First-principles data

Within HSE06 (partly with r2SCAN force constants) + T-matrix and Boltzmann transport, interstitial As in zinc-blende BP (F-43m) (charge +1, no free-carrier scattering, 1e20 defects/cm³) (remark: the same calculation in r2SCAN missed its lab check on dopants that give free carriers; from a small supercell, whose images affect the defect strongly) is found to have a mean phonon relaxation rate due to defect scattering at 1.5 THz of 0.58 ns⁻¹, a mean phonon relaxation rate due to defect scattering at 2 THz of 2.7 ns⁻¹, a mean phonon relaxation rate due to defect scattering at 3 THz of 240 ns⁻¹, a mean phonon relaxation rate due to defect scattering at 4 THz of 240 ns⁻¹, a mean phonon relaxation rate due to defect scattering at 6 THz of 150 ns⁻¹ and a mean phonon relaxation rate due to defect scattering at 8 THz of 140 ns⁻¹.
The Sb(Ga) defect in ZnInGaO₄ (R3m) (ordered approximant, 1×10²⁶ neutral defects/m³) was studied in HSE06 (partly with r2SCAN force constants) + T-matrix and Boltzmann transport (remark: the same calculation in r2SCAN missed its lab check; the real, disordered material conducts heat much less well), where its mean phonon relaxation rate due to defect scattering at 0.5 THz equals 0.078 ns⁻¹, its mean phonon relaxation rate due to defect scattering at 1 THz equals 2.8 ns⁻¹ and its mean phonon relaxation rate due to defect scattering at 2 THz equals 62 ns⁻¹.
Within HSE06 (partly with r2SCAN force constants) + T-matrix and Boltzmann transport, the Al(Si) defect in β-Si₃N₄ (neutral charge state, 1 unpaired electron, defect concentration 1 × 10²⁰ cm⁻³) (remark: the same calculation in r2SCAN missed its lab check; leaves out scattering by the defect's spin or reorientation; this method makes the pure crystal's conductivity far too high) is found to have a mean phonon relaxation rate due to defect scattering at 2 THz of 0.58 ns⁻¹, a mean phonon relaxation rate due to defect scattering at 3 THz of 5.6 ns⁻¹, a mean phonon relaxation rate due to defect scattering at 4 THz of 9.9 ns⁻¹, a mean phonon relaxation rate due to defect scattering at 6 THz of 76 ns⁻¹, a mean phonon relaxation rate due to defect scattering at 8 THz of 130 ns⁻¹ and a mean phonon relaxation rate due to defect scattering at 12 THz of 110 ns⁻¹.
Interstitial Na in C (Fd-3m) (charge -1, no free-carrier scattering, 1e20 defects/cm³) was studied in r2SCAN + T-matrix and Boltzmann transport (remark: this method missed its lab check on dopants that give free carriers), where its mean phonon relaxation rate due to defect scattering at 4 THz equals 2.2 ns⁻¹, its mean phonon relaxation rate due to defect scattering at 6 THz equals 22 ns⁻¹, its mean phonon relaxation rate due to defect scattering at 8 THz equals 270 ns⁻¹, its mean phonon relaxation rate due to defect scattering at 12 THz equals 220 ns⁻¹, its mean phonon relaxation rate due to defect scattering at 16 THz equals 220 ns⁻¹ and its mean phonon relaxation rate due to defect scattering at 24 THz equals 210 ns⁻¹.
Within PBEsol (partly with r2SCAN force constants) + T-matrix and Boltzmann transport, the Bᵢ defect in rutile GeO₂ (P4₂/mnm) ([defect] = 1×10²⁰ cm⁻³, q = +3, ignoring scattering from mobile carriers) (remark: the same calculation in r2SCAN missed its lab check on dopants that give free carriers; the defect's scattering is probably a little low) is found to have a mean phonon relaxation rate due to defect scattering at 1.5 THz of 1.1 ns⁻¹, a mean phonon relaxation rate due to defect scattering at 2 THz of 3.2 ns⁻¹, a mean phonon relaxation rate due to defect scattering at 3 THz of 19 ns⁻¹, a mean phonon relaxation rate due to defect scattering at 4 THz of 90 ns⁻¹, a mean phonon relaxation rate due to defect scattering at 6 THz of 110 ns⁻¹ and a mean phonon relaxation rate due to defect scattering at 8 THz of 110 ns⁻¹.
The Sn(Zn) defect in sphalerite ZnTe (q = 0, Sn displaced into an interstitial–vacancy-like geometry, n_def = 1 × 10²⁰ cm⁻³) was studied in PBEsol (partly with r2SCAN force constants) + T-matrix and Boltzmann transport (remark: the same calculation in r2SCAN missed its lab check), where its mean phonon relaxation rate due to defect scattering at 0.5 THz equals 0.46 ns⁻¹, its mean phonon relaxation rate due to defect scattering at 1 THz equals 29 ns⁻¹, its mean phonon relaxation rate due to defect scattering at 1.5 THz equals 73 ns⁻¹ and its mean phonon relaxation rate due to defect scattering at 2 THz equals 67 ns⁻¹.
The Ir(Ga) defect in beta-Ga₂O₃ (C2/m) (1 × 10²⁰ charge-neutral defects per cm³ on octahedral gallium sites) was studied in HSE06 (partly with r2SCAN force constants) + T-matrix and Boltzmann transport (remark: the same calculation in r2SCAN missed its lab check; the longest shear waves are probably too slow), where its mean phonon relaxation rate due to defect scattering at 1 THz equals 0.36 ns⁻¹.
The Cr(Hf) defect in monoclinic HfO₂ (defect charge -1, spin moment 3 μB, concentration 1·10²⁰ cm⁻³, neglecting scattering by free electrons and holes) was studied in r2SCAN + T-matrix and Boltzmann transport (remark: this method missed its lab check on dopants that give free carriers; the defect's scattering is probably a little low; leaves out scattering by the defect's spin or reorientation; the host's anharmonic force constants fit less well than usual), where its mean phonon relaxation rate due to defect scattering at 1.5 THz equals 1.3 ns⁻¹, its mean phonon relaxation rate due to defect scattering at 2 THz equals 4.2 ns⁻¹, its mean phonon relaxation rate due to defect scattering at 3 THz equals 28 ns⁻¹, its mean phonon relaxation rate due to defect scattering at 4 THz equals 55 ns⁻¹, its mean phonon relaxation rate due to defect scattering at 6 THz equals 61 ns⁻¹ and its mean phonon relaxation rate due to defect scattering at 8 THz equals 100 ns⁻¹.